DFT results

* monoclinic hafnium dioxide in P21/c, (N(O) + Ca(Hf)) complex, charge 0, spin 1/2, on the O site with 3 Hf at a mean 2.08 Å, about C1 symmetry, nucleus: O with 3 Hf at 2.02 to 2.12 Å, 2.61 Å from the atom with the most spin: PBEsol on HSE06 geometries isotropic ¹⁷O hyperfine constant A_iso -3.44 MHz, ¹⁷O anisotropic hfi parameter (A∥ − a)/2 -2.90 MHz, CQ(¹⁷O) 0.49 MHz, Voronoi spin population of the atom 0.018 electrons